{"compound": "Cd3SeTe2", "space_group": "Cc", "system": "P substituting for Se, 1 in 6", "method": "PET-OMat-S (machine-learned potential)", "substitution energy [eV]": 1.43}
{"compound": "(100)-oriented NiPt2W surface", "space_group": "I4/mmm, #139", "system": "5.7 Å film", "method": "HSE06", "remark": "doubtful: it includes the strain energy of another functional's geometry", "surface energy [J/m2]": 2.88}
{"compound": "InTeS2", "space_group": "R-3m", "system": "(11-20) surface, 3.8 Å film", "method": "HSE06", "remark": "doubtful: it includes the strain energy of another functional's geometry", "surface energy [J/m2]": 0.14}
{"compound": "Cu2GeS3", "space_group": "Imm2, #44", "system": "Sb substitutional on S (Sb_S) (next to 3 Cu and 1 Ge), 1 in 15", "method": "GGA-PBEsol", "substitution energy [eV]": 1.89}